Computed values

crystal; symmetry; system; method; remark; result
WMoHf2O10; Pm; under biaxial strain of +1% in the (001) plane; r2SCAN; -; "elastic strain energy 2.618 meV per atom; average in-plane stress (tensile positive) 3.526 GPa"
A15 AlMo3; -; under biaxial strain of +2.25% in the (111) plane; CHGNet 0.3.0 (machine-learned potential); -; "elastic strain energy 7.144 meV per atom; average in-plane stress (tensile positive) 3.182 GPa"
Tl2PtF6; P-3m1; under uniaxial strain of +3% in the [1-100] direction; PET-OMat-S (machine-learned potential); -; "elastic strain energy 0.879 meV per atom; tension-positive uniaxial stress 0.509 GPa"
Bi8Te3; R-3m; under biaxial strain of -1% in the (0001) plane; MACE-MPA-0 (machine-learned potential); -; "elastic strain energy 0.949 meV per atom; average in-plane stress (tensile positive) -0.424 GPa"
pyrite-type platinic oxide; -; under biaxial strain of -1.2% in the (111) plane; r2SCAN; -; "elastic strain energy 5.586 meV per atom; average in-plane stress (tensile positive) -7.320 GPa"
CoCsS2; Immm; under biaxial strain of -2.25% in the (100) plane; PET-OMat-S (machine-learned potential); doubtful: it relaxed to a cell whose proportions differ from the given one's by over 8%; "elastic strain energy 3.765 meV per atom; average in-plane stress (tensile positive) -0.909 GPa"
HgZn3S2Se2; R3m; +2% biaxial strain in the (0001) plane; PBEsol; -; "elastic strain energy 5.967 meV per atom; average in-plane stress (tensile positive) 2.193 GPa"
Al5CuCo4; R-3m; under biaxial strain of +3% in the (0001) plane; EAM (force field); -; "elastic strain energy 14.15 meV per atom; average in-plane stress (tensile positive) 4.939 GPa"
CuPt; C2; under biaxial strain of -1.2% in the (100) plane; r2SCAN; -; "elastic strain energy 4.842 meV per atom; average in-plane stress (tensile positive) -4.703 GPa"
Cd5Zn2Se2Te5; R3m; +0.8% uniaxial strain along [0001]; PBEsol; -; "elastic strain energy 0.310 meV per atom; tension-positive uniaxial stress 0.484 GPa"
SrCsCO3F; P-6m2; under biaxial strain of -2% in the (11-20) plane; PBEsol; -; "elastic strain energy 5.233 meV per atom; average in-plane stress (tensile positive) -2.044 GPa"
InRu4Nb3; R-3m; under biaxial strain of -1.5% in the (0001) plane; MACE-MPA-0 (machine-learned potential); -; "elastic strain energy 7.430 meV per atom; average in-plane stress (tensile positive) -4.980 GPa"